CdTe (F-43m) with Al on 6.25% of the Cd sites (9.0×10²⁰ cm⁻³), periodic array of neutral dopants, at the undoped r2SCAN+rVV10 lattice, no spin-orbit coupling by TASK on r²SCAN geometries (remark: not checked against measurements) => shift of the valence band maximum on doping, referenced to the host atomic cores -0.123 eV, unfolded weight at the valence band edge E_v 94 %, Al share of the VB edge 0.2 %, CBM shift upon doping, with host-core alignment -0.158 eV, unfolded weight at the conduction band edge E_c 98 %, Al-projected weight of the conduction-band edge 3.2 %
F-43m AlP containing 7.6×10²⁰ cm⁻³ of Ge_Al defects (3.12% of Al sites), periodic neutral impurities, r2SCAN lattice of the undoped host, spin-orbit coupling neglected by LAK on r²SCAN geometries (remark: not checked against measurements; dopant states pin the Fermi level, so the carrier count is an estimate) => shift of the valence band maximum on doping, referenced to the host atomic cores -0.023 eV, unfolded weight at the valence band edge E_v 100 %, Ge share of the VB edge 0.5 %, valence band edge spin splitting (minority minus majority) 0.008 eV, CBM shift upon doping, with host-core alignment -0.031 eV, unfolded weight at the conduction band edge E_c 99 %
SiGe (F-43m) with Zn on 6.25% of the Ge sites (1.5×10²¹ cm⁻³), ordered alloy, periodic array of neutral dopants, at the undoped r2SCAN lattice, no spin-orbit coupling by r²SCAN (remark: not checked against measurements) => shift of the valence band maximum on doping, referenced to the host atomic cores 0.378 eV, unfolded weight at the valence band edge E_v 86 %, Zn share of the VB edge 8.3 %, CBM shift upon doping, with host-core alignment 0.167 eV, unfolded weight at the conduction band edge E_c 97 %, Zn-projected weight of the conduction-band edge 2.2 %
F-43m InP containing 6.1×10²⁰ cm⁻³ of Cl_P defects (3.12% of P sites), periodic array of neutral dopants, at the undoped r2SCAN+rVV10 lattice, site symmetry m, no spin-orbit coupling by r²SCAN (remark: not checked against measurements; the host is distorted throughout the cell) => shift of the valence band maximum on doping, referenced to the host atomic cores -0.032 eV, unfolded weight at the valence band edge E_v 83 %, Cl share of the VB edge 1.3 %, CBM shift upon doping, with host-core alignment 0.106 eV, unfolded weight at the conduction band edge E_c 75 %, Cl-projected weight of the conduction-band edge 0.2 %
γ-InSe (R3m) with 6.25 % of the Se atoms substituted by Cl, i.e. 1.1×10²¹ Cl per cm³, bulk layered crystal, periodic array of neutral dopants, site bound to 3 In within the top half of its layer (z axis), at the pristine r2SCAN+rVV10 lattice, spin-orbit coupling not included by LAK on r²SCAN+rVV10 geometries (remark: not checked against measurements) => shift of the valence band maximum on doping, referenced to the host atomic cores -0.125 eV, unfolded weight at the valence band edge E_v 94 %, Cl share of the VB edge 2.5 %, valence band edge spin splitting (minority minus majority) 0.020 eV
2H-WS2 (P63/mmc) substitutionally doped with chlorine to 7.7×10²⁰ cm⁻³ (2.08% of the sulfur sites), 3D bulk layered phase, charge-neutral ordered dopants, undoped r2SCAN+rVV10 cell, 3m dopant site, no spin-orbit by TASK on r²SCAN+rVV10 geometries (remark: not checked against measurements; another form is close in energy, and other methods may prefer it; its carriers are neither clearly free nor bound) => shift of the valence band maximum on doping, referenced to the host atomic cores -0.031 eV, unfolded weight at the valence band edge E_v 99 %, Cl share of the VB edge 0.2 %, valence band edge spin splitting (minority minus majority) 0.024 eV
F-43m AlP containing 3.8×10²⁰ cm⁻³ of Se_P defects (1.56% of P sites), periodic neutral impurities, r2SCAN lattice of the undoped host, spin-orbit coupling neglected by r²SCAN (remark: not checked against measurements) => shift of the valence band maximum on doping, referenced to the host atomic cores -0.024 eV, unfolded weight at the valence band edge E_v 98 %, Se share of the VB edge 0.4 %, CBM shift upon doping, with host-core alignment -0.029 eV, unfolded weight at the conduction band edge E_c 99 %, Se-projected weight of the conduction-band edge 1.2 %
Se-substituted 2H-WS2 (P63/mmc, 6.25% of the S sublattice, 2.3×10²¹ dopants/cm³), bulk layered compound, periodic impurities in the neutral charge state, lattice vectors from r2SCAN+rVV10 before doping, SOC off by TASK on r²SCAN+rVV10 geometries (remark: not checked against measurements) => shift of the valence band maximum on doping, referenced to the host atomic cores 0.004 eV, unfolded weight at the valence band edge E_v 100 %, Se share of the VB edge 1.5 %, CBM shift upon doping, with host-core alignment -0.026 eV, unfolded weight at the conduction band edge E_c 96 %, Se-projected weight of the conduction-band edge 3.5 %
cubic ZnS (F-43m) with Al/(Al+Zn) = 3.12% (8.0×10²⁰ cm⁻³), periodic neutral impurities, r2SCAN lattice of the undoped host, spin-orbit coupling neglected by TASK on r²SCAN geometries (remark: not checked against measurements) => shift of the valence band maximum on doping, referenced to the host atomic cores -0.072 eV, unfolded weight at the valence band edge E_v 97 %, Al share of the VB edge 0.1 %, CBM shift upon doping, with host-core alignment -0.084 eV, unfolded weight at the conduction band edge E_c 100 %, Al-projected weight of the conduction-band edge 1.2 %
anatase TiO2 (I41/amd) with Zr on 6.25% of the Ti sites (1.8×10²¹ cm⁻³), periodic array of neutral dopants, at the undoped r2SCAN lattice, no spin-orbit coupling by r²SCAN (remark: not checked against measurements) => shift of the valence band maximum on doping, referenced to the host atomic cores -0.025 eV, unfolded weight at the valence band edge E_v 98 %, Zr share of the VB edge 0.2 %, CBM shift upon doping, with host-core alignment 0.026 eV, unfolded weight at the conduction band edge E_c 93 %, Zr-projected weight of the conduction-band edge 0.9 %
rutile GeO2 (P42/mnm) doped with Hf on 4.17% of the Ge sites (1.5×10²¹ cm⁻³), periodic neutral impurities, r2SCAN lattice of the undoped host, spin-orbit coupling neglected by HSE06 on r²SCAN geometries (remark: not checked against measurements) => shift of the valence band maximum on doping, referenced to the host atomic cores -0.007 eV, unfolded weight at the valence band edge E_v 99 %, Hf share of the VB edge 0.1 %, CBM shift upon doping, with host-core alignment 0.212 eV, unfolded weight at the conduction band edge E_c 94 %, Hf-projected weight of the conduction-band edge 0.5 %
InAs (F-43m) with P on 1.56% of the As sites (2.8×10²⁰ cm⁻³), periodic array of neutral dopants, at the undoped r2SCAN+rVV10 lattice, no spin-orbit coupling by LAK on r²SCAN geometries (remark: not checked against measurements) => shift of the valence band maximum on doping, referenced to the host atomic cores -0.006 eV, unfolded weight at the valence band edge E_v 100 %, P share of the VB edge 0.9 %, CBM shift upon doping, with host-core alignment -0.001 eV, unfolded weight at the conduction band edge E_c 100 %, P-projected weight of the conduction-band edge 0.8 %
CdTe (F-43m) with Br on 1.56% of the Te sites (2.3×10²⁰ cm⁻³), periodic array of neutral dopants, at the undoped r2SCAN+rVV10 lattice, no spin-orbit coupling by TASK on r²SCAN geometries (remark: not checked against measurements) => shift of the valence band maximum on doping, referenced to the host atomic cores -0.025 eV, unfolded weight at the valence band edge E_v 96 %, Br share of the VB edge 0.1 %, CBM shift upon doping, with host-core alignment -0.066 eV, unfolded weight at the conduction band edge E_c 98 %, Br-projected weight of the conduction-band edge 0.6 %
SiC (polytype 4H, P63mc) with 7.6×10²⁰ cm⁻³ of S impurities at 1.56% occupancy of the C sublattice, neutral dopants in a periodic supercell, hexagonal site with 4 Si neighbours, lattice fixed at the undoped host's r2SCAN values, site symmetry m, without spin-orbit coupling by LAK on r²SCAN geometries (remark: not checked against measurements; another form is close in energy, and other methods may prefer it) => shift of the valence band maximum on doping, referenced to the host atomic cores -0.025 eV, unfolded weight at the valence band edge E_v 96 %, S share of the VB edge 1.3 %, CBM shift upon doping, with host-core alignment -0.051 eV, unfolded weight at the conduction band edge E_c 74 %, S-projected weight of the conduction-band edge 2.1 %
Zr-doped GaN (P63mc, 6.25% of Ga sites substituted, 2.7×10²¹ cm⁻³), periodic neutral impurities, r2SCAN lattice of the undoped host, spin-orbit coupling neglected by TASK on r²SCAN geometries (remark: not checked against measurements; dopant states pin the Fermi level, so the carrier count is an estimate) => shift of the valence band maximum on doping, referenced to the host atomic cores -0.131 eV, unfolded weight at the valence band edge E_v 84 %, Zr share of the VB edge 0.3 %, valence band edge spin splitting (minority minus majority) 0.002 eV, CBM shift upon doping, with host-core alignment -0.046 eV, unfolded weight at the conduction band edge E_c 94 %